Computed values

Task: estimate the HSE06 result for a C dangling bond (backed by three Si, a C adatom over a second-layer C) with added H near the interface of nitrided SiO2 on the polar faces of 4H-SiC (0.4 Å into the amorphous SiO2 from interface 1, the Si face, (0001), of 4H-SiC against nitrided SiO2) (remark: one site in one model).
Answer: total spin magnetic moment (q = +2) 0.00 Bohr magnetons

Task: estimate the HSE06 result for the Cl-decorated Si dangling-bond defect (two Si-Si back bonds, one Si-O back bond) close to the Si(001)-SiO2 interface (distance from interface 1 into the Si: 1.3 Å) (remark: one site in one model).
Answer: total spin magnetic moment (q = 0) 0.00 Bohr magnetons, shortest bond length of the Cl atom, to Si, charge state 0 2.043 Å and net atomic charge on the Cl atom from IAO population analysis, charge state 0 -0.27 e

Q: What does HSE06 give for missing O atom with N added, near the boundary of amorphous HfO2 on amorphous SiO2 (depth in a-HfO2 = 2.7 Å, relative to interface 1) (remark: one site in one model)?
A: The total spin magnetic moment (q = +1) is 0.00 Bohr magnetons, the shortest bond length of the N atom, to O, charge state +1 is 1.493 Å and the net atomic charge on the N atom from IAO population analysis, charge state +1 is -0.62 e.

Task: estimate the HSE06 result for Zn on Si's site near the interface of amorphous SiO2 on amorphous InGaZnO4 (0.5 Å into the amorphous SiO2 from interface 2, at a site bonded to 4 O) (remark: one site in one model).
Answer: total spin magnetic moment (q = 0) 0.00 Bohr magnetons, shortest bond length of the Zn atom, to O, charge state 0 1.786 Å and net atomic charge on the Zn atom from IAO population analysis, charge state 0 1.52 e

Q: What does HSE06 give for an O vacancy with added 2 H near the interface of SiO2 on Si0.75Ge0.25(110) strained to Si (depth in a-SiO2 = 0.3 Å, relative to interface 1) (remark: one site in one model)?
A: The total spin magnetic moment (q = 0) is 0.00 Bohr magnetons.